Simulation summary

compound & symmetry & theory & elastic constant (C44) [GPa] & elastic constant (C55) [GPa] & elastic constant (C66) [GPa] & elastic constant (C14) [GPa] & elastic constant (C15) [GPa] & elastic constant (C16) [GPa] \\
\hline
C10H14CoN8O2 & P-1, No. 2 & r2SCAN+rVV10 & 4.6 & 12.5 & 6.6 & 3.5 & 0.5 & -3.5 \\